Computed values

Task: estimate the r2SCAN result for Ba₂InTaO₆ in No. 225.
Answer: mean force-constant self-term for Ba 99 N/m, mean force-constant self-term for In 273 N/m, mean force-constant self-term for Ta 486 N/m and mean force-constant self-term for O 176 N/m

Task: estimate the r2SCAN+rVV10 result for TaNSe in No. 166.
Answer: mean force-constant self-term for Ta 325 N/m, mean force-constant self-term for N 267 N/m and mean force-constant self-term for Se 149 N/m

Task: estimate the r2SCAN result for Cd₂OS in No. 36.
Answer: mean force-constant self-term for Cd 110 N/m, mean force-constant self-term for O 146 N/m and mean force-constant self-term for S 99 N/m

Task: estimate the r2SCAN+rVV10 result for PtF₄ in No. 13.
Answer: mean force-constant self-term for Pt 790 N/m and mean force-constant self-term for F 186 N/m

Task: estimate the r2SCAN result for pyrite-type FeSe₂.
Answer: mean force-constant self-term for Fe 228 N/m and mean force-constant self-term for Se 200 N/m

Q: What does r2SCAN+U give for Mn2FeSbO6 in P21/c?
A: The mean force-constant self-term for Mn is 131 N/m, the mean force-constant self-term for Fe is 221 N/m, the mean force-constant self-term for Sb is 565 N/m and the mean force-constant self-term for O is 197 N/m.

Q: What does r2SCAN give for KYP2O7 in P21/c?
A: The mean force-constant self-term for K is 26 N/m, the mean force-constant self-term for Y is 259 N/m, the mean force-constant self-term for P is 1033 N/m and the mean force-constant self-term for O is 355 N/m.

Q: What does r2SCAN give for Na₃IrO₄ in No. 65?
A: The mean force-constant self-term for Na is 78 N/m, the mean force-constant self-term for Ir is 637 N/m and the mean force-constant self-term for O is 203 N/m.

Q: What does r2SCAN give for HgAu₂F₈ in No. 124?
A: The mean force-constant self-term for Hg is 135 N/m, the mean force-constant self-term for Au is 559 N/m and the mean force-constant self-term for F is 143 N/m.

Task: estimate the r2SCAN result for YSc3O6 in P21/m.
Answer: mean force-constant self-term for Y 238 N/m, mean force-constant self-term for Sc 256 N/m and mean force-constant self-term for O 184 N/m

Task: estimate the r2SCAN result for RbUO₂(NO₃)₃ in No. 167.
Answer: mean force-constant self-term for Rb 24 N/m, mean force-constant self-term for U 806 N/m, mean force-constant self-term for N 937 N/m and mean force-constant self-term for O 363 N/m

Q: What does r2SCAN+U give for Ba₂ZrMoO₆ in No. 139?
A: The mean force-constant self-term for Ba is 99 N/m, the mean force-constant self-term for Zr is 347 N/m, the mean force-constant self-term for Mo is 419 N/m and the mean force-constant self-term for O is 165 N/m.

Task: estimate the r2SCAN+rVV10 result for Be2(AsO4)(OH)·2H2O in P21/c.
Answer: mean force-constant self-term for Be 276 N/m, mean force-constant self-term for H 247 N/m, mean force-constant self-term for As 853 N/m and mean force-constant self-term for O 411 N/m

Q: What does r2SCAN+rVV10 give for Bi₄Se₃S₃ in No. 26?
A: The mean force-constant self-term for Bi is 90 N/m, the mean force-constant self-term for Se is 87 N/m and the mean force-constant self-term for S is 82 N/m.

Q: What does r2SCAN+rVV10 give for BiSbS₃ in No. 62?
A: The mean force-constant self-term for Bi is 104 N/m, the mean force-constant self-term for Sb is 104 N/m and the mean force-constant self-term for S is 86 N/m.

Q: What does r2SCAN give for A15 Zr3Sn in Pm-3n?
A: The mean force-constant self-term for Zr is 98 N/m and the mean force-constant self-term for Sn is 110 N/m.

Q: What does r2SCAN+rVV10 give for MnSbSe₄ in No. 10?
A: The mean force-constant self-term for Mn is 148 N/m, the mean force-constant self-term for Sb is 141 N/m and the mean force-constant self-term for Se is 91 N/m.

Task: estimate the r2SCAN result for Na₃TaF₈ in No. 15.
Answer: mean force-constant self-term for Na 54 N/m, mean force-constant self-term for Ta 686 N/m and mean force-constant self-term for F 143 N/m

Task: estimate the r2SCAN result for Pd₂O₂F₃ in No. 15.
Answer: mean force-constant self-term for Pd 468 N/m, mean force-constant self-term for O 228 N/m and mean force-constant self-term for F 120 N/m

Q: What does r2SCAN+rVV10 give for CsTmZnSe₃ in No. 63?
A: The mean force-constant self-term for Cs is 29 N/m, the mean force-constant self-term for Tm is 122 N/m, the mean force-constant self-term for Zn is 98 N/m and the mean force-constant self-term for Se is 105 N/m.

Q: What does r2SCAN give for dolomite-type SrSn(BO₃)₂?
A: The mean force-constant self-term for Sr is 109 N/m, the mean force-constant self-term for Sn is 446 N/m, the mean force-constant self-term for B is 620 N/m and the mean force-constant self-term for O is 335 N/m.

Q: What does r2SCAN give for Ca₂Sn₃O₈ in No. 186?
A: The mean force-constant self-term for Ca is 154 N/m, the mean force-constant self-term for Sn is 406 N/m and the mean force-constant self-term for O is 198 N/m.

Q: What does r2SCAN give for Ca₂SnO₂S₂ in No. 12?
A: The mean force-constant self-term for Ca is 110 N/m, the mean force-constant self-term for Sn is 290 N/m, the mean force-constant self-term for O is 186 N/m and the mean force-constant self-term for S is 91 N/m.

Task: estimate the r2SCAN result for NaPb₂IO₆ in No. 14.
Answer: mean force-constant self-term for Na 62 N/m, mean force-constant self-term for Pb 83 N/m, mean force-constant self-term for I 826 N/m and mean force-constant self-term for O 190 N/m